Crystal & Case & Functional & Remark & Peak position of the electron-impact ionization cross section [eV] \\
\hline
gaseous GaHI & name: hydridoiodogallium & binary-encounter-Bethe (BEB) theory on G0W0 levels//ωB97X-D3(BJ) & not checked against measurements & 56 \\
gaseous Si(nPr) & name: propylsilicon & binary-encounter-Bethe (BEB) theory on G0W0 levels//ωB97X-D3(BJ) & not checked against measurements & 63 \\
gaseous SiH2F & name: fluorosilyl radical & binary-encounter-Bethe (BEB) theory on G0W0 levels//ωB97X-D3(BJ) & not checked against measurements & 78 \\
gaseous aniline & - & binary-encounter-Bethe (BEB) theory on G0W0 levels//ωB97X-D3(BJ) & not checked against measurements & 72 \\
gaseous Zn(OH)(dmap) & name: (1-dimethylamino-2-propoxo)(hydroxo)zinc & binary-encounter-Bethe (BEB) theory on G0W0 levels//ωB97X-D3(BJ) & not checked against measurements & 86 \\
gaseous SiH2Cl & name: chlorosilyl radical & binary-encounter-Bethe (BEB) theory on G0W0 levels//ωB97X-D3(BJ) & not checked against measurements & 62 \\
gaseous MeC≡CMe & name: 2-butyne & binary-encounter-Bethe (BEB) theory on G0W0 levels//ωB97X-D3(BJ) & not checked against measurements & 72 \\
gaseous ZnMe2(SMe2) & name: (dimethyl sulfide)dimethylzinc & binary-encounter-Bethe (BEB) theory on G0W0 levels//ωB97X-D3(BJ) & not checked against measurements & 76 \\
gaseous Te(NEtMe)2 & name: bis(ethylmethylamido)tellurium & binary-encounter-Bethe (BEB) theory on Hartree-Fock orbitals with an ωB97M-V threshold & not checked against measurements & 72 \\
gaseous SiMe3(hfac) & name: (hexafluoroacetylacetonato)trimethylsilane & binary-encounter-Bethe (BEB) theory on Hartree-Fock orbitals with an ωB97M-V threshold & not checked against measurements & 96 \\
gaseous GaH(OH2) & name: aquahydridogallium & binary-encounter-Bethe (BEB) theory on G0W0 levels//ωB97X-D3(BJ) & not checked against measurements & 68 \\
gaseous BH2(NHMe) & name: (methylamino)borane & binary-encounter-Bethe (BEB) theory on G0W0 levels//ωB97X-D3(BJ) & not checked against measurements & 74 \\
gaseous BMe2Ph & name: dimethyl(phenyl)borane & binary-encounter-Bethe (BEB) theory on G0W0 levels//ωB97X-D3(BJ) & not checked against measurements & 71 \\
gaseous SiMe2(SiMe3) & name: dimethyl(trimethylsilyl)silicon & binary-encounter-Bethe (BEB) theory on G0W0 levels//ωB97X-D3(BJ) & not checked against measurements & 65 \\
gaseous BCl(OEt) & name: chloro(ethoxo)boron & binary-encounter-Bethe (BEB) theory on G0W0 levels//ωB97X-D3(BJ) & not checked against measurements & 76 \\
gaseous In(OAc)2 & name: bis(acetato)indium & binary-encounter-Bethe (BEB) theory on G0W0 levels//ωB97X-D3(BJ) & not checked against measurements & 88 \\
gaseous In(CF3) & name: (trifluoromethyl)indium & binary-encounter-Bethe (BEB) theory on G0W0 levels//ωB97X-D3(BJ) & not checked against measurements & 103 \\
gaseous AlI2 & name: aluminium diiodide & binary-encounter-Bethe (BEB) theory on G0W0 levels//ωB97X-D3(BJ) & not checked against measurements & 50 \\
gaseous SiEt3 & name: triethylsilicon & binary-encounter-Bethe (BEB) theory on G0W0 levels//ωB97X-D3(BJ) & not checked against measurements & 68 \\
gaseous SiF3(NHMe) & name: trifluoro(methylamino)silane & binary-encounter-Bethe (BEB) theory on G0W0 levels//ωB97X-D3(BJ) & not checked against measurements & 98 \\
gaseous CHFCl2 & name: dichlorofluoromethane & binary-encounter-Bethe (BEB) theory on G0W0 levels//ωB97X-D3(BJ) & not checked against measurements & 80 \\
gaseous Bi(vinyl)3 & name: trivinylbismuth & binary-encounter-Bethe (BEB) theory on G0W0 levels//ωB97X-D3(BJ) & not checked against measurements & 65 \\
gaseous S(OEt)2 & name: diethoxosulfur & binary-encounter-Bethe (BEB) theory on G0W0 levels//ωB97X-D3(BJ) & not checked against measurements & 77 \\
gaseous SnH(NMe2) & name: (dimethylamido)hydridotin & binary-encounter-Bethe (BEB) theory on G0W0 levels//ωB97X-D3(BJ) & not checked against measurements & 64 \\
gaseous CF2Cl2 & name: dichlorodifluoromethane & binary-encounter-Bethe (BEB) theory on G0W0 levels//ωB97X-D3(BJ) & not checked against measurements & 88 \\
gaseous Si(OH)2 & name: dihydroxosilicon & binary-encounter-Bethe (BEB) theory on G0W0 levels//ωB97X-D3(BJ) & not checked against measurements & 80 \\
gaseous MgI(NH2) & name: amidoiodomagnesium & binary-encounter-Bethe (BEB) theory on G0W0 levels//ωB97X-D3(BJ) & not checked against measurements & 56 \\
gaseous SiF3(NMe2) & name: (dimethylamino)trifluorosilane & binary-encounter-Bethe (BEB) theory on G0W0 levels//ωB97X-D3(BJ) & not checked against measurements & 92 \\
gaseous TeMe(NEt2) & name: (diethylamido)(methyl)tellurium & binary-encounter-Bethe (BEB) theory on G0W0 levels//ωB97X-D3(BJ) & not checked against measurements & 66 \\
gaseous SiCl3(OH) & name: trichloro(hydroxy)silane & binary-encounter-Bethe (BEB) theory on G0W0 levels//ωB97X-D3(BJ) & not checked against measurements & 74 \\
gaseous SeF3 & name: selenium trifluoride & binary-encounter-Bethe (BEB) theory on G0W0 levels//ωB97X-D3(BJ) & not checked against measurements & 104 \\
gaseous BiMe & name: methylbismuth & binary-encounter-Bethe (BEB) theory on G0W0 levels//ωB97X-D3(BJ) & not checked against measurements & 54 \\